[r2SCAN+U] Mg3VO4 [Pm-3m]: site magnetic moment (max.) = 2.19 μ_B, saturation magnetization = 0.00 T, magnetic energy difference ΔE = E_other − E_FM (lowest-energy other order) = -107 meV per magnetic atom